Calculated properties

Q: What does r²SCAN give for a (101)-oriented Sn4SbAs2 surface [#121] (5.2 Å slab)?
A: The E_surf is 0.49 J/m².

Task: estimate the HSE result for a (100)-oriented CaPd2Sn surface [#33] (3.7 Å slab) (remark: doubtful: it includes the strain energy of another functional's geometry).
Answer: E_surf 1.00 J/m²